Computed values

Calculations on gray antimony (Sb) (external pressure of 2 GPa) with DFT (PBEsol) yield a Drude ħω_p (ab-plane component) of 3.305 eV, a c-axis Drude plasma frequency of 2.084 eV, a directionally averaged resistivity–mean free path product of 56.62 10⁻¹⁶ Ω m², a ρ_0λ within the basal plane of 47.58 10⁻¹⁶ Ω m² and a bulk resistivity × MFP, c direction of 91.33 10⁻¹⁶ Ω m².
With DFT (PBEsol), we obtain for Ti2ZrC3 (I4/mmm) (remark: doubtful) a Drude ħω_p (ab-plane component) of 2.774 eV.
Calculations on 3R-CaSi2 (R-3m) with DFT (PBEsol) (remark: doubtful) yield a Drude ħω_p (ab-plane component) of 2.154 eV.